Computed values

Q: What does rev-vdW-DF2 give for AlH(CH3)I adsorbed on Al/Cu-terminated η2-CuAl(001) (axes b < c < a)?
A: The adsorption zero-point energy difference, adsorbed minus free state is 0.04 eV, the Bader charge on the adsorbate (net) is -0.32 e, the work-function difference between the surface with and without the adsorbate, one adsorbate per 1.23 nm² is 0.15 eV and the largest harmonic frequency of the adsorbed species is 3016 cm⁻¹.

Q: What does rev-vdW-DF2 give for cyclo[C(CHCH₃)CHCHCHCH] adsorbed on Ni/Si-terminated NiSi(010) (axes b < a < c)?
A: The adsorption zero-point energy difference, adsorbed minus free state is 0.03 eV, the Bader charge on the adsorbate (net) is -1.56 e, the work-function difference between the surface with and without the adsorbate, one adsorbate per 1.16 nm² is -0.90 eV and the largest harmonic frequency of the adsorbed species is 3123 cm⁻¹.

Task: estimate the rev-vdW-DF2 result for AlCl adsorbed on Al/Cu-terminated θ-CuAl2(101).
Answer: adsorption zero-point energy difference, adsorbed minus free state 0.04 eV, Bader charge on the adsorbate (net) 0.19 e, work-function difference between the surface with and without the adsorbate, one adsorbate per 1.41 nm² 0.40 eV and largest harmonic frequency of the adsorbed species 482 cm⁻¹

Q: What does rev-vdW-DF2 give for EtCpH adsorbed on Al-terminated Ni2Al3(10-11) (EtCpH: 1-ethylcyclopentadiene)?
A: The adsorption zero-point energy difference, adsorbed minus free state is 0 eV, the Bader charge on the adsorbate (net) is -1.49 e, the work-function difference between the surface with and without the adsorbate, one adsorbate per 1.21 nm² is -0.26 eV and the largest harmonic frequency of the adsorbed species is 3088 cm⁻¹.